Simulation summary

Crystal	Symmetry	System	Functional	Result
Ca2In	Pnma	(010) surface, 5.3 Å film	PBEsol	average nearest-neighbor distance 3.231 Å; slab thickness between the outermost nuclei 3.582 Å; shortest interatomic distance d_min 3.196 Å
Ti3V	-	(110) film, approximately 11 Å thick, with Zr on the outermost Ti sites	PBEsol	average nearest-neighbor distance 2.636 Å; vertical height h between the lowest and highest atoms 9.732 Å; minimum distance d_min from a substitution site to any atom in the rest of the slab 2.724 Å
(110)-oriented pyrite-type ZnO2 surface	-	6.9 Å thick layer	HSE06	average nearest-neighbor distance 1.649 Å; slab thickness between the outermost nuclei 6.447 Å; shortest interatomic distance d_min 1.455 Å
(110)-oriented Li2NiIn surface	F-43m	6.5 Å thick layer	r2SCAN	average nearest-neighbor distance 2.561 Å; slab thickness between the outermost nuclei 4.699 Å; shortest interatomic distance d_min 2.404 Å